Rb2TeI2Cl4 [I4/m] by r2SCAN → optical permittivity ε_opt 3.80
KPt₂Si₂ [I4/mmm] by r2SCAN → volume 19.1 Å³ per atom
YbPd2 [Fd-3m] by r2SCAN → volume 18.5 Å³ per atom
Na₅AuSe₁₂ [P2₁] by r2SCAN → optical permittivity ε_opt 7.10